Q: What does PET-OMat-S+D3(BJ) (machine-learned potential) give for chalcopyrite MgSiN2 (110) (film 8.2 angstroms in thickness)?
A: The surface energy is 2.53 J/m2.

Task: estimate the PBEsol+D3 result for the (100) surface of β-Ga2O3 (C2/m) (6.0 Å film) (remark: doubtful: it includes the strain energy of another functional's geometry).
Answer: surface energy 0.81 J/m2

Task: estimate the DFT (PBE) result for the (110) face of galena (PbS) (film 8.5 angstroms in thickness).
Answer: surface energy 0.23 J/m2

Task: estimate the r2SCAN meta-GGA result for PtNiGe (100) (Pmmn, #59) (film 4.2 angstroms in thickness) (remark: doubtful: it includes the strain energy of another functional's geometry).
Answer: surface energy 1.37 J/m2

Task: estimate the SevenNet-0 (machine-learned potential) result for thortveitite-type Sc2Si2O7 (110) (film 5.1 angstroms in thickness).
Answer: surface energy 0.95 J/m2

Task: estimate the PET-OMAD-S (machine-learned potential) result for In2PSb (11-20) (P3m1, #156) (film 4.4 angstroms in thickness).
Answer: surface energy 0.39 J/m2

Task: estimate the r2SCAN meta-GGA result for SnGe (11-20) (P63/mmc, #194) (film 4.1 angstroms in thickness) (remark: doubtful: it includes the strain energy of another functional's geometry).
Answer: surface energy 0.45 J/m2

Task: estimate the r2SCAN meta-GGA result for In4AlAs5 (100) (I-4m2, #119) (film 4.3 angstroms in thickness) (remark: doubtful: it includes the strain energy of another functional's geometry).
Answer: surface energy 0.51 J/m2

Q: What does DFT-LDA give for the (001) surface of MgTiO3 (C2/m) (11.8 Å film) (remark: doubtful: it includes the strain energy of another functional's geometry)?
A: The surface energy is 0.93 J/m2.

Q: What does LAK give for the (11-20) surface of In4AlP5 (R3m) (8.2 Å film) (remark: doubtful: it includes the strain energy of another functional's geometry)?
A: The surface energy is 0.75 J/m2.

Q: What does DFT (PBE) give for TiCuAl4 (100) (P4/nmm, #129) (film 6.1 angstroms in thickness)?
A: The surface energy is 1.09 J/m2.

Q: What does DFT (PBEsol) give for the (11-20) surface of ZrTaNb2N4 (P3m1) (7.5 Å film)?
A: The surface energy is 2.83 J/m2.